First-principles data

ScZr2Bi in Cmcm by r2SCAN+rVV10 => bulk modulus 83 GPa
NbFeSb half-Heusler by r2SCANh => net moment 0.00 μB per atom
LaMg4Rh2 in P4_2/mnm by r²SCAN => volume 20.5 Å³ per atom
TiSn2 in Fddd, (111) surface plane by r²SCAN => work function 4.07 eV
Ho5Os2Te2 in Cmce by r²SCAN => volume 25.7 Å³ per atom
NbWSe4 in Pm by r2SCAN+rVV10 => net moment 0.00 μB per atom
Ba3V4O13 in C2/c, (100) surface plane by r²SCAN => adsorption energy of H2O on a metal or metalloid ion -0.84 eV, adsorption energy of NH3 on a metal or metalloid ion -0.59 eV, adsorption energy of H2O on a metal or metalloid ion less that of NH3 -0.25 eV
ZnCN2 in I-42d by first-order quasi-harmonic phonons in HSE06 (with r2SCAN's k-mesh correction) => highest thermal expansion in any direction at 300 K by HSE06 4.0 10⁻⁶/K
La8Sc7CrO24 in P-1, (1-10) surface by r²SCAN => surface energy 1.29 J/m²
Ba3SiO5 in I4/mcm by r2SCAN+rVV10 => elongation of the equilibrium shape 1.08, flatness of the equilibrium shape 1, share of the equilibrium shape on its main form of face 49 %, mean surface energy of the equilibrium shape 0.97 J/m², formation energy of a 5 nm particle -3.101 eV per atom, sphericity of the equilibrium shape 0.932
Pd2Ge in I4/mmm, (001) surface plane by r²SCAN => work function 4.75 eV
HfZr4N4 in I4/m, (310) surface plane by r²SCAN => surface energy 1.69 J/m²